1. KAlSeTe [I2_12_12_1], +2.4% axial strain in the [010] direction: mBEEF ΔE vs. the undeformed cell 2.305 meV/atom, uniaxial stress (tension positive) 0.945 GPa
2. Ga4Se3S5 [P1], (001) biaxial strain, ε = -2.4%: DFT-PBEsol ΔE vs. the undeformed cell 5.161 meV/atom, half-trace of the in-plane stress tensor (compression negative) -1.588 GPa
3. TiNiGe [Pnma], -1% axial strain in the [010] direction: MACE-MPA-0 (machine-learned potential) ΔE vs. the undeformed cell 0.540 meV/atom, uniaxial stress (tension positive) -1.244 GPa
4. AgCNS [C2/c], +4.5% shear strain between [010] and [100]: DFT-r2SCAN (remark: doubtful: it relaxed to a cell whose proportions differ from the given one's by over 8%) ΔE vs. the undeformed cell 1.719 meV/atom, tangential stress 0.680 GPa
5. post-perovskite magnesium metasilicate, +1.12% [010]/[100] shear strain: TM ΔE vs. the undeformed cell 0.301 meV/atom, tangential stress 1.049 GPa
6. cubic BAs [F-43m], +1% uniaxial strain along [001]: WC ΔE vs. the undeformed cell 0.930 meV/atom, uniaxial stress (tension positive) 2.485 GPa
7. NiAg5 [Cmmm], (001) biaxial strain, ε = +0.75%: EAM (force field) ΔE vs. the undeformed cell 0.513 meV/atom, half-trace of the in-plane stress tensor (compression negative) 0.665 GPa
8. KSeO2F [P21/m], +1.6% uniaxial strain along [100], other dimensions held: DFT-r2SCAN ΔE vs. the undeformed cell 0.694 meV/atom, uniaxial stress (tension positive) 0.737 GPa
9. SiGe [Pmma], (010) biaxial strain, ε = +4.5%: DFT-PBEsol ΔE vs. the undeformed cell 45.39 meV/atom, half-trace of the in-plane stress tensor (compression negative) 7.149 GPa
10. ScRhZn4 [F-43m], +2.4% uniaxial strain along [001]: BLYP ΔE vs. the undeformed cell 5.165 meV/atom, uniaxial stress (tension positive) 3.962 GPa
11. GaAl3N3As [P3m1], -1.6% biaxial strain in the (0001) plane: DFT-r2SCAN (remark: doubtful) ΔE vs. the undeformed cell 6.231 meV/atom
12. BiSb3O8 [C2], (001) biaxial strain, ε = +2%: PET-OMAD-S (machine-learned potential) ΔE vs. the undeformed cell 6.858 meV/atom, half-trace of the in-plane stress tensor (compression negative) 4.171 GPa
13. 2H-silicon carbide, uniaxial ε_[11-20] = +1%, ε_⊥ = 0: PBEsol+D3 ΔE vs. the undeformed cell 1.335 meV/atom, uniaxial stress (tension positive) 4.957 GPa
14. M-yttrium tantalate [C2/c], +1% axial strain in the [100] direction: PET-OMAD-S (machine-learned potential) ΔE vs. the undeformed cell 0.731 meV/atom, uniaxial stress (tension positive) 1.907 GPa
15. Zn2STe [R3m], (10-10) biaxial strain, ε = +1%: PET-OMAD-S+D3(BJ) (machine-learned potential) ΔE vs. the undeformed cell 1.553 meV/atom, half-trace of the in-plane stress tensor (compression negative) 1.061 GPa
16. LiCa2PSe [P4/mmm], (001) biaxial strain, ε = -1.5%: DFT (LDA) ΔE vs. the undeformed cell 5.090 meV/atom, half-trace of the in-plane stress tensor (compression negative) -2.295 GPa
17. hexagonal delafossite ScCuO2, -3% axial strain in the [1-100] direction: DFT (LDA) ΔE vs. the undeformed cell 6.608 meV/atom, uniaxial stress (tension positive) -5.736 GPa
18. graphite (carbon) [P6_3/mmc], +3.6% [11-20]/[0001] shear strain: r2SCAN+rVV10 ΔE vs. the undeformed cell 0.182 meV/atom, tangential stress 0.187 GPa
19. TiSiC2 [P-4m2], -1% uniaxial strain along [110]: PET-MAD-S 1.6 (machine-learned potential) ΔE vs. the undeformed cell 0.431 meV/atom, uniaxial stress (tension positive) -1.241 GPa
20. Tl2ZrF6 [P-3m1], (0001) biaxial strain, ε = +2%: vdW-DF2 ΔE vs. the undeformed cell 2.393 meV/atom, half-trace of the in-plane stress tensor (compression negative) 1.073 GPa
21. InAl2GaBAs5 [Cm], (001) biaxial strain, ε = +2%: DFT-r2SCAN ΔE vs. the undeformed cell 7.164 meV/atom, half-trace of the in-plane stress tensor (compression negative) 2.567 GPa
22. Cs2KRbCa4Sb4 [I4mm], uniaxial ε_[100] = -1.5%, ε_⊥ = 0: MACE-MPA-0 (machine-learned potential) ΔE vs. the undeformed cell 1.166 meV/atom, uniaxial stress (tension positive) -0.618 GPa
23. Bi2Se3 (bismuth triselenide) [P2_1/m], (100) biaxial strain, ε_∥ = -4.5%, ε_⊥ = 0: DFT-r2SCAN ΔE vs. the undeformed cell 34.15 meV/atom, half-trace of the in-plane stress tensor (compression negative) -4.210 GPa
24. Ga2SiSe [I-42d], (100) biaxial strain, ε = -0.5%: SevenNet-l3i5 (machine-learned potential) ΔE vs. the undeformed cell 0.252 meV/atom, half-trace of the in-plane stress tensor (compression negative) -0.334 GPa
25. In3GaAsPSb2 [Cm], (001) biaxial strain, ε_∥ = -1.5%, ε_⊥ = 0: DFT-PBEsol ΔE vs. the undeformed cell 5.178 meV/atom, half-trace of the in-plane stress tensor (compression negative) -1.970 GPa
26. CuAgAl2C2O2Cl8 [P1], uniaxial ε_[010] = +1.5%, ε_⊥ = 0: r2SCAN+D3(BJ) ΔE vs. the undeformed cell 0.523 meV/atom, uniaxial stress (tension positive) 0.460 GPa
27. CaHOF [R3m], (0001) biaxial strain, ε = -0.8%: DFT-PBEsol ΔE vs. the undeformed cell 0.697 meV/atom, half-trace of the in-plane stress tensor (compression negative) -1.054 GPa
28. Al2NP [R3m], (0001) biaxial strain, ε = -1.5%: N12 ΔE vs. the undeformed cell 4.721 meV/atom, half-trace of the in-plane stress tensor (compression negative) -3.545 GPa
29. MgCN2 (magnesium cyanamide) [R-3m], uniaxial ε_[0001] = +3%, ε_⊥ = 0: PET-MAD-S 1.6 (machine-learned potential) ΔE vs. the undeformed cell 10.87 meV/atom, uniaxial stress (tension positive) 10.53 GPa
30. Sc2AlN3 [Immm], -1% axial strain in the [001] direction: DFT-PBEsol ΔE vs. the undeformed cell 1.456 meV/atom, uniaxial stress (tension positive) -4.359 GPa
31. ZrO2 [P42/nmc], +1.5% shear strain between [100] and [001]: PET-OMAD-S+D3(BJ) (machine-learned potential) ΔE vs. the undeformed cell 0.403 meV/atom, tangential stress 0.776 GPa
32. Sn5S2Te3 [Cm], (001) biaxial strain, ε = -2%: DFT-PBEsol ΔE vs. the undeformed cell 5.246 meV/atom, half-trace of the in-plane stress tensor (compression negative) -1.532 GPa